Compound; Space group; System; Theory; Remark; Result
low-density amorphous structure of InGaZnO4 at 5.24 grams per cubic centimetre; -; "O atom (bonded to 2 Ga and 1 Zn; 2.81 Å from the defect) at interstitial H (charge -1; as H on metal; nearest metals Ga at 1.6 Å, Zn at 3.1 Å, Zn at 3.2 Å, Ga at 3.2 Å and Zn at 3.3 Å)"; r2SCAN; "such values missed their lab check; a learned potential made the glass; usually not the lowest form at this charge"; "¹⁷O C_Q 5.66 MHz; asymmetry ηQ of the quadrupole coupling tensor 0.23"
the gas-phase reaction MoOCl4 + SiH3OH → Mo(OSiH3)(OH)Cl4; -; "second reactant: a molecular model of a lone silanol, in its smallest model; surface modeled: silica"; PBE0-D3(BJ)//ωB97X-D3(BJ) (ωB97X-V for some structures); not checked against measurements; activation enthalpy at 298 K relative to the separated reactants on the singlet surface 87.4 kJ mol⁻¹
intermediate of the gas-phase silylation Rh(C2H4)2(acac) + SiH4 → Rh(C2H4)2(SiH3) + Hacac; -; "singlet, whose only reacting bonds are the old Rh-O and the new Rh-Si; Hacac: acetylacetone (enol), acac: acetylacetonate"; ωB97X-D3(BJ); -; "r_Rh–O (bond cleaved in the reaction) 2.05 Å; Mayer bond order of the Rh–O bond broken in the reaction 0.76; r_H–Si (bond cleaved in the reaction) 2.45 Å; Mayer bond order of the H–Si bond broken in the reaction 0.09; Rh–Si separation for the bond created by the reaction 2.31 Å; bond order (Mayer) of the Rh–Si bond formed on going from reactants to products 0.95"
bare Pt(111) slab; -; one impact of a neutral 6.8 eV Xe atom, incident at 30° from the normal, on a line that passes 0.85 Å from Pt at the top and 1.93 Å from Pt at the top, slab at 0 K, depths below the host's highest atom, negative above it; r2SCAN molecular dynamics; one trajectory, not a mean; "substrate kinetic energy Ek at 160.5 fs 1.95 eV; substrate kinetic energy Ek at 196.5 fs 1.77 eV; substrate kinetic energy Ek at 232.5 fs 1.21 eV; substrate kinetic energy Ek at 268.5 fs 1.30 eV; substrate kinetic energy Ek at 304.5 fs 1.63 eV; substrate kinetic energy Ek at 346.5 fs 2.11 eV"
reaction Co(CH3CH(CH2)CH3)Cl* → CoCl* + CH3CH(CH2)CH3* on Al/Co-terminated CoAl(110); -; -; r2SCAN+rVV10//rev-vdW-DF2; "this method puts whole depositions too far uphill; the energy of spin polarization is rev-vdW-DF2's; the program warned about an electronic state; the slab's lower magnetic state isn't used"; reaction energy for separately adsorbed reactants and products -0.21 eV
CH3CHCH* ⟶ CH3CCH* + H* at the Si-terminated (011) facet of IrSi (lattice constants b < a < c); -; -; r2SCAN+rVV10//rev-vdW-DF2; the same calculation in rev-vdW-DF2 missed its lab check; activation energy (Ea) relative to the adsorbed reactant state 0.89 eV
fully strained In0.5Ga0.5As epilayer on InP(001); -; mean line of the regular In atoms inside the InP in a stack; PBEsol ΔSCF on HSE06 geometries; "one small model of the interface; the alloy is an ordered stand-in; includes this model's interface dipole"; In 3d binding energy relative to gas-phase InCl3 (solid referenced to the In0.5Ga0.5As valence band maximum, gas to the vacuum level) -8.89 eV
AlMe2Cl adsorbed on α-cristobalite SiO2(101) with 2.4 OSiMe3 and 2.4 OH per nm²; -; coverage 0.61 per nm², intact; RPBE-D3//r2SCAN+rVV10; "not checked against measurements; distant slab atoms move, so it may depend on the cell's size; one of several forms of this termination; counts from the monomer, though the vapour can be largely dimers"; binding energy to the surface (negative if bound) -0.86 eV
bare (110) face of RuAl; -; "surface Al atom (bonded to 6 Ru and 2 Al, and to O of the adsorbate; 0.1 Å above the adsorbate-free surface's top heavy atom) beside intact adsorbed CF3COOH, coverage 1.00 per nm²"; PBEsol ΔSCF on r2SCAN+rVV10 geometries; "its lab check passed, but had no case like this; its calibration, in a metal, may not carry over"; Al 2p3/2 core-level binding energy (CLBE, Fermi-level reference, aligned to one measured peak) 72.33 eV
Pca2₁ Hf0.5Zr0.5O2 with 6.25% Ga on cation sites, compensated by vacancies on 1.56% of O sites; -; (001) film at +2% biaxial strain, one quasi-random Hf15Zr15Ga2O63 cell, uniform polarization reversal through the tetragonal structure; LDA; "not checked against measurements; the tetragonal structure is distorted"; "energy barrier for polarization reversal 38.5 meV per formula unit; relative energy of the reversed state (initial state = 0, dopants not redistributed) 30.8 meV per formula unit; spontaneous polarization Ps (half the switched charge along c) 41.8 μC/cm2"
aqueous cleavage of the B-O bond of [B(OH)3-OSiH3]⁻ (a cluster model of borosilicate glass) by HF with H3O⁺; -; 3 further explicit waters, etchant at 1 mol/L, its parts already together, dissociative path; B3LYP-D4/C-PCM; this method missed its lab check; G(top) − G(bottom) at 25 °C for the two points that set the ωB97M-V barrier 39.4 kJ mol⁻¹
gaseous SeCl(OMe); -; name: chloro(methoxo)selenium; ωB97X-D3(BJ); -; "energy of zero-point vibrations 1.191 eV; harmonic frequency of the softest vibrational mode 104 cm-1; highest harmonic frequency ω_max 3160 cm-1"
gas-phase oxidative addition MoCp(CO)(NO) + CH3OH → MoH(CH3O)Cp(CO)(NO); -; -; PBE0-D3(BJ)//ωB97X-D3(BJ) (ωB97X-V for some structures); the same calculation in ωB97M-V missed its lab check on transition metals' reaction enthalpies; molar reaction enthalpy ΔrH at T = 298 K -81.8 kJ mol⁻¹
an antiparallel bilayer of HfS2 on GaS sliding from AbbA BaC to AbbA CbA stacking; -; sites lettered from the bottom, anions in capitals, strained to a common lattice; HSE06-D3(BJ) on r2SCAN+rVV10 geometries; not checked against measurements; "electrostatic potential step change (top − bottom, in vacuum) -13.3 mV; switchable vertical polarization in 2D (half the absolute difference in areal dipole density between the two states) 0.059 pC/m"
gaseous Cr(OH)2⁻; -; sextet, anion of: dihydroxochromium; ωB97X-D3(BJ); -; "energy of zero-point vibrations 0.624 eV; highest harmonic frequency ω_max 3895 cm-1"
gas-phase reaction Sb(NEtMe)3 → Sb(NHMe)(NEtMe)2 + C2H4; -; -; PBE0-D3(BJ); not checked against measurements; "ΔH(298 K) of reaction 93.5 kJ mol⁻¹; ΔrS(298 K, 1 bar) 171 J/(mol K)"
La on the Hf sublattice paired with a missing O atom at the 180° ferroelectric domain wall on (100) in polar orthorhombic (Pca2₁) HfO2; -; with the tetragonal pattern reversed and the polar layers in register, charge +1, defect at (0, 0, 0) and (0.25, -0.25, 0.25) of the non-polar parent's cell, 3-fold O site, one defect per 51 Å² of wall; r2SCAN+rVV10; -; "shortest lanthanum bond at the most stable domain-wall position 2.20 Å; net atomic charge of La from Bader analysis, most stable site at the DW 2.12 e; smallest La bond length, lower-energy domain 2.18 Å; Bader charge of La in its preferred domain 2.10 e"
the gas-phase dissociative electron attachment e⁻ + SiCpMe → SiMe + Cp⁻; -; -; ωB97M-V//ωB97X-D3(BJ); not checked against measurements; 0 K thermochemical limit for the reaction 1.28 eV
bare tungsten(110); -; "bis(tert-butylimido)bis(dimethylamido)molybdenum adsorbed on a full inhibitor layer of bis(dimethylamino)dimethylsilane (bound by SiMe2(NMe2)2 → SiC4H12N* + C2H6N*; 1.3 per nm²), 1.48 nm² cell"; transition-state theory on optB88-vdW//r2SCAN+rVV10; "not checked against measurements; with estimated vibrations"; "log10 of the rate coefficient for molecular desorption in s⁻¹ at 150 °C 9.3; log10 of the rate coefficient for molecular desorption in s⁻¹ at 250 °C 11.3; log10 of the rate coefficient for molecular desorption in s⁻¹ at 350 °C 12.7"
an O dangling bond (backed by one Si) near the interface of SiO2 on Si0.5Ge0.5(001) strained to Si; -; 5.5 Å into the amorphous SiO2 from interface 1; HSE06; one site in one model; "net magnetic moment (spin only) in charge state -1 0.00 μ_B; d_min of the O atom (bond to Si, q = -1) 1.532 Å; IAO charge of the O atom, charge state -1 -1.06 e"
the reaction AlH(CH3)2F* → AlH(CH3)F* + CH3* on Al-terminated Al3Ta(110); -; -; optB88-vdW//rev-vdW-DF2; this method puts whole depositions too far uphill; reaction energy for separately adsorbed reactants and products -0.05 eV
polar orthorhombic (space group No. 29) ZrO2 with Sn on 6.25% of cation sites and uncompensated V_O on 3.12% of the O sublattice; -; stress-free, one quasi-random Zr30Sn2O62 cell, uniform polarization reversal with oxygen crossing the cation planes, through Pbcm; HSE06 on r2SCAN+rVV10 geometries; -; calculated bandgap (at the transition state) 3.61 eV
monoclinic hafnium oxide; P21/c; C in an interstitial position (C_i), charge +1, C1 symmetry, local vibrational mode: the 2nd highest of 2, an asymmetric O-C-O stretch; RPBE at r2SCAN's lattice; its lab check passed, but had no case like this; harmonic frequency 864 cm-1
bare cobalt(0001); -; "reaction MoO2Cl2 → MoO2Cl* + Cl* at a full inhibitor layer of ethanol (bound by EtOH → C2H5O* + ½ H2; 5.4 per nm²), less one molecule per cell,, 1.47 nm² cell, gas at 10 Pa"; transition-state theory on optB88-vdW//r2SCAN+rVV10; "not checked against measurements; a higher saddle may lie on the way; the product can fall back, so it assumes a further step that takes 1 s; the reference layer relaxed to a lower form; with estimated vibrations"; "log10 of net reaction events per site per second at 250 °C, disregarding competing reactions -0.5; log10 of net reaction events per site per second at 400 °C, disregarding competing reactions -0.4; log10 of net reaction events per site per second at 550 °C, disregarding competing reactions -1.7"
bare C54-TiSi2(001); -; tetrakis(dimethylamido)hafnium adsorbed, 1.57 nm² cell; RPBE//r2SCAN+rVV10; "not checked against measurements; the slab has a lower form"; non-dissociative adsorption energy (negative if bound) -0.44 eV
a-InGaZnO (In:Ga:Zn = 2:1:2); -; "O atom (bonded to 1 Ga and 3 Zn; 2.88 Å from the defect) at an O vacancy holding one H (charge -1; as H on metal; the missing O was bonded to 1 In, 1 Ga and 2 Zn; nearest metals Ga at 1.5 Å, In at 1.9 Å, Zn at 2.2 Å, In at 3.0 Å and In at 3.6 Å)"; r2SCAN; "not checked against measurements; a learned potential made the glass; metals trap two of the electrons, and in HSE06 such forms are almost never as stable as charge +1; without the cell's charged background, about 0.2 eV higher per unit of positive charge; with the core hole its sign may differ"; "O 1s binding energy shift without final-state effects, relative to the O average in the defect-free film 0.34 eV; ΔEB(O 1s, initial state) with respect to the same site in the defect-free cell 0.11 eV"
pair of neutral Li and Ir atoms in vacuum; -; lowest electronic state found, relative to the separate atoms; scalar-relativistic ωB97M-V; "not checked against measurements; lacks spin-orbit coupling, which matters here"; "interatomic potential energy U(r) at r = 1.3 Å 6.108 eV; interatomic potential energy U(r) at r = 1.4 Å 3.504 eV; interatomic potential energy U(r) at r = 1.5 Å 1.805 eV; interatomic potential energy U(r) at r = 1.6 Å 0.611 eV; interatomic potential energy U(r) at r = 1.8 Å -1.051 eV; interatomic potential energy U(r) at r = 2 Å -1.923 eV"
GaMe3 adsorbed on θ-TaN(0001), with a full layer of NH in the places of the next N; -; coverage 1.12 per nm², intact; r2SCAN+rVV10; an idealized termination; shortest nonbonded Ga···H distance between adsorbate Ga and surface H 2.68 Å
H atom elimination from CH2F2 upon gas-phase electron capture to leave the CHF2⁻ anion; -; -; PBE0-D3(BJ)//ωB97X-D3(BJ); not checked against measurements; 0 K thermochemical limit for the reaction 3.64 eV
the Σ9 (111)/(-1-15)[1-10] asymmetric tilt grain boundary in rock-salt TiN; -; -; r2SCAN; not checked against measurements; Griffith work of fracture of the perfect crystal on the boundary planes 5.78 J m-2
amorphous Ga2O3; -; "O atom (bonded to 3 Ga; 2.99 Å from the defect) at an O vacancy (charge +2; the missing O was bonded to 3 Ga; nearest metals Ga at 2.1 Å, Ga at 2.1 Å, Ga at 2.3 Å, Ga at 2.7 Å and Ga at 3.1 Å)"; r2SCAN; "such values missed their lab check; a learned potential made the glass"; "¹⁷O C_Q 4.37 MHz; asymmetry ηQ of the quadrupole coupling tensor 0.41"
hydrogen-modified silicon (100) (starting surface: clean, p(2×2) asymmetric dimers, amount added: 3.4 atoms/nm²); -; recoil ejection of SiH from the surface, kick along the outward normal to the group SiH as a whole, which has 3 Si-Si bonds to the surface and whose Si lies 1.39 Å below the highest atom, 1.18 nm² cell at 0 K; r2SCAN; Bader's method divides the host's own bonds unreliably; "initial Bader charge of the Si recoil atom 0.71 e; mean partial charge from Bader analysis on the silicon attached to it before momentum transfer 0.19 e"